crystal & system & theory & remark & ¹¹⁵In NQCC (C_Q) [MHz] \\
\hline
amorphous InGaZnO4 of low density (4.75 g/cm³) & In atom (bonded to 5 O and 1 H; to 6 O without the defect; 1.96 Å from the defect) at an O vacancy holding one H (charge -1; as H on metal; the missing O was bonded to 3 In; nearest metals In at 2.0 Å, In at 2.2 Å, In at 2.3 Å, Ga at 3.2 Å and Zn at 3.6 Å) & HSE06 on r2SCAN geometries & such values missed their lab check, which had only other elements; a learned potential made the glass; it may ionize in a larger cell; metals trap two of the electrons, and in HSE06 such forms are almost never as stable as charge +1; the sign means little, as η is near 1 & -234 \\